Calculated properties

| Formula | Functional | Shortest bond from adsorbate C to surface Cu [Å] | Shortest bond from adsorbate N to surface Cu [Å] | Longest C-H bond length within the adsorbate [Å] | Longest C-N bond length within the adsorbate [Å] |
|---|---|---|---|---|---|
| CH3NCH adsorbed on Cu(111) | rev-vdW-DF2 | 1.98 | 1.98 | 1.11 | 1.45 |